First-principles data

Crystal; Symmetry; Case; Functional; Remark; Result
KB2BiO6; R-3, No. 148; -; r2SCAN+D3(BJ); -; "mean clamped-ion dielectric constant 3.469; direction-averaged n(0) 1.862; optical anisotropy Δn (ne − no) -0.396"
CsRbBr2F2; I4mm, No. 107; -; GAM; -; "mean clamped-ion dielectric constant 2.783; direction-averaged n(0) 1.668; optical anisotropy Δn (ne − no) 0.399"
Sr3SeTe2; Immm, No. 71; -; r2SCAN+D3(BJ); -; "mean clamped-ion dielectric constant 5.137; direction-averaged n(0) 2.266"
Cs5CuO2Te; P4/mmm; at 1 GPa; DFT (PBEsol); doubtful; "mean clamped-ion dielectric constant 3.975; direction-averaged n(0) 1.994"
BeZnSe2; R3m, No. 160; -; DFT (PBEsol); doubtful: it relaxed to a cell whose proportions differ from the given one's by over 8%; "mean clamped-ion dielectric constant 6.685; direction-averaged n(0) 2.586; optical anisotropy Δn (ne − no) 0.032"
CaPdF6; Fm-3m; on the lattice of SrPdF6; EV93; -; "mean clamped-ion dielectric constant 2.216; direction-averaged n(0) 1.489; optical anisotropy Δn (ne − no) 0.000"
Mg3CdSTe3; R3m; -; AM05; -; "mean clamped-ion dielectric constant 5.853; direction-averaged n(0) 2.419; optical anisotropy Δn (ne − no) -0.051"
Al4PAsSb2; Amm2, No. 38; -; DFT (PBEsol); doubtful; "mean clamped-ion dielectric constant 10.73; direction-averaged n(0) 3.276"
CsLiMgO2; C2/m, No. 12; -; DFT (PBEsol); -; "mean clamped-ion dielectric constant 3.586; direction-averaged n(0) 1.894"
Zn4InGaO7; P63/mmc, No. 194; +1% [1-100] uniaxial strain; r2SCAN+D3(BJ)-ATM; -; "mean clamped-ion dielectric constant 4.159; direction-averaged n(0) 2.039"
Mg2SiTeSe3; Cm, No. 8; -; HLE16; -; "mean clamped-ion dielectric constant 4.212; direction-averaged n(0) 2.052"
SrMgO2; I41/amd, No. 141; -; SG4; -; "mean clamped-ion dielectric constant 3.814; direction-averaged n(0) 1.953; optical anisotropy Δn (ne − no) -0.062"
Tl2BaSn2Te4; C2/m, No. 12; -; DFT (PBEsol); doubtful; "mean clamped-ion dielectric constant 17.86; direction-averaged n(0) 4.226"
CsRb3Au2HCl; Pm, No. 6; -; DFT (PBEsol); -; "mean clamped-ion dielectric constant 3.481; direction-averaged n(0) 1.866"
Ca2SF2; I4/mmm, No. 139; -; DFT (PBEsol); -; "mean clamped-ion dielectric constant 3.983; direction-averaged n(0) 1.996; optical anisotropy Δn (ne − no) -0.190"
Lu3GaInN5; Imm2, No. 44; -; DFT (PBEsol); doubtful; "mean clamped-ion dielectric constant 11.03; direction-averaged n(0) 3.321"
YAl3O6; R-3; -; r2SCAN+D3(BJ)-ATM; -; "mean clamped-ion dielectric constant 3.236; direction-averaged n(0) 1.799; optical anisotropy Δn (ne − no) -0.102"
Mg2SiTe2Se2; Fmm2, No. 42; -; HLE16; -; "mean clamped-ion dielectric constant 4.466; direction-averaged n(0) 2.113"
Mg2CdZn2Se5; R3m, No. 160; under biaxial strain of +1.5% in the (0001) plane, other dimensions fixed; DFT (PBEsol); doubtful; "mean clamped-ion dielectric constant 6.432; direction-averaged n(0) 2.536"
NaLaAuP; F-43m, No. 216; -; DFT (PBEsol); doubtful; "mean clamped-ion dielectric constant 34.27; isotropic average of the lattice thermal conductivity tensor at room temperature 0.957 W m-1 K-1; lattice thermal conductivity (κxx + κyy + κzz)/3 at room temperature with one isotope per element 0.957 W m-1 K-1; direction-averaged n(0) 5.854"
Cs2Rb2KNa3S4; Fmm2, No. 42; -; DFT (r2SCAN); -; "mean clamped-ion dielectric constant 3.398; direction-averaged n(0) 1.843"
Y2ScInN4; Cmmm, No. 65; -; DFT (PBEsol); doubtful; "mean clamped-ion dielectric constant 10.38; direction-averaged n(0) 3.222"
NaTlSeS2; Cc, No. 9; -; DFT (r2SCAN); -; "mean clamped-ion dielectric constant 6.610; direction-averaged n(0) 2.571"
CsVCl6; R-3; -; DFT (PBEsol); doubtful; "mean clamped-ion dielectric constant 5.476; direction-averaged n(0) 2.340"